Simulation summary

## θ-TaN(0001), with a full layer of NH in the places of the next N, Mo atom (in ClMoO2; bonded to 2 O and Cl, and to N of the surface) of the adsorbed product of the step N-H* + MoO2Cl2 → N-MoO2Cl* + HCl, coverage 1.12 × 10¹⁴ cm⁻²
RPBE ΔSCF on r2SCAN+rVV10 geometries results
remark: not checked against measurements; an idealized termination; the program warned about the relaxation's electronic state; the slab is probably too thin, so it may be 0.4 eV off; the product may have lower forms; less sure for a transition metal in a compound
vacuum-referenced Mo 3d5/2 binding-energy shift (work function of the adsorbate-free surface added) vs. gas-phase MoO2Cl2 (Mo bonded to 2 O and 2 Cl): -6.31 eV